First-principles data

[r2SCAN meta-GGA] stillwellite-type LaSiBO₅ (P3₁), neutral O monovacancy: change in net magnetic moment per vacancy = 0.00 Bohr magnetons
[SCAN] AlW2O6 (P42/mnm): mean atomic volume = 10 Å³ per atom